| compound | space group | functional | remark | result | measured |
|---|---|---|---|---|---|
| YSc3O6 | P21/m | HSE06 hybrid DFT | - | electronic permittivity 4.19; refractive index 2.05; birefringence 0.072; reflectance below the gap 0.118; electronic polarisability 14.2 Å³ per formula unit | - |
| Ag2MnF6 | C2/m, #12 | HSE06 hybrid DFT | - | electronic permittivity 3.20; refractive index 1.79; birefringence 0.039; reflectance below the gap 0.080; electronic polarisability 12.3 Å³ per formula unit | - |
| Heusler Ru2ZrSn | - | HSE06 hybrid DFT | - | electronic permittivity 24.1; refractive index 4.90; birefringence 0.000; reflectance below the gap 0.437; electronic polarisability 14.1 Å³ per formula unit | - |
| Ag2SbBS4 | Pmn2_1, #31 | r2SCAN meta-GGA | - | electronic permittivity 8.96; ionic permittivity 15.2; refractive index 2.99; birefringence 0.755; reflectance below the gap 0.249; electronic polarisability 28.4 Å³ per formula unit | - |
| SrCoSbO5 | C2/c, #15 | HSE06 hybrid DFT | - | electronic permittivity 4.09; refractive index 2.02; birefringence 0.170; reflectance below the gap 0.115; electronic polarisability 13.0 Å³ per formula unit | - |
| Mg2SeS | P-4m2 | r2SCAN meta-GGA | - | electronic permittivity 4.01; ionic permittivity 2.49; refractive index 2.00; birefringence 0.001; reflectance below the gap 0.111; electronic polarisability 11.7 Å³ per formula unit | - |
| PbC2O4 | P-1, #2 | r2SCAN and r2SCAN+rVV10 | - | electronic permittivity 3.56; ionic permittivity 9.05; refractive index 1.89; birefringence 0.210; reflectance below the gap 0.094; electronic polarisability 9.84 Å³ per formula unit | - |
| NaZn(SO4)F | C2/c, #15 | HSE06 hybrid DFT | - | electronic permittivity 2.45; refractive index 1.56; birefringence 0.031; reflectance below the gap 0.048; electronic polarisability 7.18 Å³ per formula unit | - |
| CsNaTe | P4/nmm | r2SCAN and r2SCAN+rVV10 | - | electronic permittivity 3.97; ionic permittivity 3.50; refractive index 1.99; birefringence 0.023; reflectance below the gap 0.110; electronic polarisability 14.1 Å³ per formula unit | - |
| TlF3 | Pnma, #62 | r2SCAN meta-GGA | - | electronic permittivity 3.46; ionic permittivity 9.32; refractive index 1.86; birefringence 0.067; reflectance below the gap 0.090; electronic polarisability 5.38 Å³ per formula unit | - |
| keatite (SiO2) | - | r2SCAN meta-GGA | - | electronic permittivity 2.27; ionic permittivity 2.07; refractive index 1.51; birefringence 0.010; reflectance below the gap 0.041; electronic polarisability 2.90 Å³ per formula unit | SiO2 (quartz, P3121): size of the birefringence = 0.009 (approximate value); SiO2 (α-cristobalite): refractive index = 1.484 (single value); SiO2 (α-quartz, P3121): electronic permittivity = 2.4 |
| CaMnTi2O6 | P42mc | HSE06 hybrid DFT | - | electronic permittivity 5.25; refractive index 2.29; birefringence 0.029; reflectance below the gap 0.154; electronic polarisability 15.1 Å³ per formula unit | - |
| KGaI4 | P21/c | r2SCAN and r2SCAN+rVV10 | - | electronic permittivity 3.53; ionic permittivity 2.13; refractive index 1.88; birefringence 0.043; reflectance below the gap 0.093; electronic polarisability 27.4 Å³ per formula unit | - |
| Mg6SiO8 | Fm-3m, #225 | r2SCAN meta-GGA | - | electronic permittivity 2.87; ionic permittivity 5.40; refractive index 1.69; birefringence 0.000; reflectance below the gap 0.066; electronic polarisability 13.1 Å³ per formula unit | - |
| ferroelastic K3Na(SeO4)2 | - | HSE06 hybrid DFT | - | electronic permittivity 2.37; refractive index 1.54; birefringence 0.014; reflectance below the gap 0.045; electronic polarisability 16.6 Å³ per formula unit | - |
| CdI2-type VCl2 | - | HSE06 hybrid DFT | - | electronic permittivity 3.37; refractive index 1.84; birefringence 0.193; reflectance below the gap 0.087; electronic polarisability 6.80 Å³ per formula unit | - |
| cubic CdSe | F-43m, #216 | HSE06 hybrid DFT | - | electronic permittivity 6.08; refractive index 2.47; birefringence 0.000; reflectance below the gap 0.179; electronic polarisability 8.52 Å³ per formula unit | CdSe (P63mc): refractive index = 2.6 (300 K, near the band gap, on its long-wavelength side), size of the birefringence = 0.0195 (single crystal, at 2600 nm); CdSe (wurtzite, P63mc): electronic permittivity = 5.98 (averaged) |
| Cr2TiO8 | C2/c, #15 | r2SCAN and r2SCAN+rVV10 | - | electronic permittivity 3.97; ionic permittivity 8.06; refractive index 1.99; birefringence 0.579; reflectance below the gap 0.110; electronic polarisability 17.9 Å³ per formula unit | - |
| AgMgPt2O6 | Cmmm | HSE06 hybrid DFT | - | electronic permittivity 7.06; refractive index 2.66; birefringence 0.147; reflectance below the gap 0.205; electronic polarisability 18.4 Å³ per formula unit | - |
| SrCO3 | P2_1/m, #11 | HSE06 hybrid DFT | - | electronic permittivity 2.56; refractive index 1.60; birefringence 0.171; reflectance below the gap 0.053; electronic polarisability 5.43 Å³ per formula unit | SrCO3 (aragonite type, Pnma): refractive index = 1.62 (average over the principal directions); SrCO3 (strontianite, Pnma): size of the birefringence = 0.148 (at 589 nm, gamma minus alpha) |
| BaZnCl4 | Pnna | HSE06 hybrid DFT | - | electronic permittivity 2.83; refractive index 1.68; birefringence 0.042; reflectance below the gap 0.065; electronic polarisability 15.2 Å³ per formula unit | - |
| Cr2ReO6 | P42/mnm | HSE06 hybrid DFT | - | electronic permittivity 6.76; refractive index 2.60; birefringence 0.171; reflectance below the gap 0.197; electronic polarisability 14.5 Å³ per formula unit | - |
| SbO2F | Cc, #9 | r2SCAN meta-GGA | - | electronic permittivity 3.59; ionic permittivity 8.07; refractive index 1.90; birefringence 0.123; reflectance below the gap 0.096; electronic polarisability 5.55 Å³ per formula unit | - |
| BaGa4Sb2O12 | I4/m, #87 | r2SCAN meta-GGA | - | electronic permittivity 3.68; ionic permittivity 9.93; refractive index 1.92; birefringence 0.058; reflectance below the gap 0.099; electronic polarisability 25.8 Å³ per formula unit | - |
| columbite-type ZnV2O6 | - | r2SCAN meta-GGA | - | electronic permittivity 6.56; ionic permittivity 20.0; refractive index 2.56; birefringence 0.230; reflectance below the gap 0.192; electronic polarisability 14.0 Å³ per formula unit | - |
| MgZnSnO4 | Imma, #74 | r2SCAN meta-GGA | - | electronic permittivity 3.66; ionic permittivity 5.77; refractive index 1.91; birefringence 0.067; reflectance below the gap 0.098; electronic polarisability 9.00 Å³ per formula unit | - |
| BaYCuO3 | Cmcm, #63 | HSE06 hybrid DFT | - | electronic permittivity 3.96; refractive index 1.99; birefringence 0.083; reflectance below the gap 0.110; electronic polarisability 12.1 Å³ per formula unit | - |
| Sr2ZnMoO6 | Fm-3m, #225 | HSE06 hybrid DFT | - | electronic permittivity 4.44; refractive index 2.11; birefringence 0.000; reflectance below the gap 0.127; electronic polarisability 15.9 Å³ per formula unit | - |
| KCuO2 | Cmcm, #63 | r2SCAN meta-GGA | - | electronic permittivity 3.68; ionic permittivity 2.38; refractive index 1.92; birefringence 0.927; reflectance below the gap 0.099; electronic polarisability 7.78 Å³ per formula unit | - |
| Pb2Mn2CrO9 | P-1, #2 | r2SCAN+U and HSE06 | - | electronic permittivity 5.51; ionic permittivity 18.7; refractive index 2.35; birefringence 0.230; reflectance below the gap 0.162; electronic polarisability 26.3 Å³ per formula unit | - |
| Sr3Sn2O7 | Cmcm, #63 | r2SCAN meta-GGA | has imaginary modes | electronic permittivity 3.76; refractive index 1.94; birefringence 0.019; reflectance below the gap 0.102; electronic polarisability 19.5 Å³ per formula unit; highest polar longitudinal frequency 761 cm-1 | - |
| SrCaS2 | P4/nmm, #129 | r2SCAN and r2SCAN+rVV10 | - | electronic permittivity 4.44; ionic permittivity 6.59; refractive index 2.11; birefringence 0.002; reflectance below the gap 0.127; electronic polarisability 12.8 Å³ per formula unit | - |